[r2SCAN-L] LiYbSi (lithium ytterbium silicide) (space group P-6m2) (remark: 4f levels left out): computed Eg = 0.00 eV
[BEEF-vdW] Co-Pt-Ni-Al compound CoPtNi3Al3 (space group Amm2): density of states N(E) averaged over approximately EF ± 0.2 eV = 0.617 states/eV per atom
[PBEsol] MgMnBr6 (magnesium manganese bromide) (space group P312) (remark: doubtful): hole effective mass (harmonic mean over directions) = 0.582 m0
[MGGAC] Fe4Pt (space group I4/m), spins up-up-down: magnetic moment per atom = 0.73 μB/atom
[HSE06+D3] CFN (space group I4mm) (remark: doubtful: two programs disagree under rVV10): atomic volume = 17.1 Å3/atom
[PBEsol] Rh-Co-Ag-Cu compound RhCo3Ag3Cu (space group P-4m2), biaxial ε∥ = -1.5%, (110) plane: density of states N(E) averaged over approximately EF ± 0.2 eV = 1.092 states/eV per atom, spin polarisation near the Fermi level = -68.76 %, max. atomic spin moment ms = 1.764 μ_B, strain energy = 5.321 meV/atom, average of the two in-plane principal stresses (tension taken as positive) = -4.102 GPa
[MS0] AlGaNAs (space group Pmm2), Pmm2 ordering, 22% unlike pairs: atomic volume = 16.1 Å3/atom
[LDA] K3Ag3SbAs (space group R3m), at p = 4.5 GPa: computed lowest direct band-gap energy E_dir = 0.871 eV
[PET-OMat-S (machine-learned potential)] TiNi2Si3 (space group I4/mmm): atomic volume = 13.5 Å3/atom
[HSE06] Mn3PO7 (space group R3m): max. atomic spin moment ms = 3.767 μ_B
[r2SCAN] Ti-Cu-Cd compound TiCu4Cd (space group F-43m): atomic volume = 13.5 Å3/atom
[HLE17] CrAsSe (space group Pca2_1), all spins aligned parallel: max. atomic spin moment ms = 3.428 μ_B
[r2SCAN] Ba2SrIrSe6 (barium strontium iridium selenide) (space group Fm-3m): atomic volume = 30.0 Å3/atom
[PET-OMat-S (machine-learned potential)] Ce-Pd-In compound Ce2PdIn8 (space group P4/mmm), at p = 4 GPa: atomic volume = 23.6 Å3/atom
[r2SCAN+D3(BJ)] CO2 (space group Pbcn): conduction-band effective mass = 0.71 m0
[rev-vdW-DF2] WTa2S4Se2 (space group P-6m2), biaxial ε∥ = -3%, (0001) plane: density of states N(E) averaged over approximately EF ± 0.2 eV = 0.550 states/eV per atom, strain energy = 29.26 meV/atom, average of the two in-plane principal stresses (tension taken as positive) = -8.064 GPa
[HSE06] ordered Hf0.5Zr0.5GeO4 (space group C2/m): computed lowest direct band-gap energy E_dir = 3.225 eV
[rVV10+U] ordered Zn0.5Hg0.5S0.5Se0.5 (space group P3m1), (10-10)-plane biaxial strain: -4.5%, cell clamped out of plane: hole effective mass (harmonic mean over directions) = 0.149 m0, strain energy = 44.47 meV/atom, average of the two in-plane principal stresses (tension taken as positive) = -6.798 GPa
[LDA] CsCaSbCl6 (space group P312) (remark: doubtful): hole effective mass (harmonic mean over directions) = 6.159 m0
[rMS-RPBEl] SrCuO2 (strontium copper oxide) (space group Cmcm), uniaxial [001] strain of -1.2%: density of states N(E) averaged over approximately EF ± 0.2 eV = 0.169 states/eV per atom
[HSE06] Ti-Ag compound Ti2Ag (space group I4/mmm), uniaxial [001] strain of -1.5%: computed Eg = 0.00 eV
[HSE06] K4CuAgSbBi (space group Cm), uniaxial [001] strain of +0.5%: computed lowest direct band-gap energy E_dir = 1.808 eV
[r2SCAN] Ba2CaSe3 (barium calcium selenide) (space group P-3m1): Debye temperature (elastic) = 240.4 K
[r2SCAN] Pt-Cu-Al compound Pt3CuAl4 (space group Pmmm): ΔEf = -0.84 eV/atom